Simulation summary

compound	system	method	remark	result
W impurity at the coincidence interface of (111)-oriented Rh and (0001)-oriented Ti	most stable site, one solute atom per 1.00 nm², matched at 16:13 surface cells, rotated by 13.9°, Ti strained by 1.6% and 1.6%	DFT-r2SCAN	an idealized interface, with no sites tried inside the Ti	r_min(W–Rh) measured from the solute 2.65 Å; q_Bader of the W solute 1.14 e; Hirshfeld magnetic moment of the W solute 0.00 μ_B; W solute Voronoi volume 13.7 Å³
W at the coincidence interface of Rh(111) with bcc Ta(110)	most stable site, one solute atom per 0.75 nm², matched at 6:5 surface cells, rotated by 19.5°, Ta strained by -0.4% and -2.4%	DFT-r2SCAN	an idealized interface, with no sites tried inside the Ta	r_min(W–Rh) measured from the solute 2.61 Å; q_Bader of the W solute 1.17 e; W solute Voronoi volume 13.5 Å³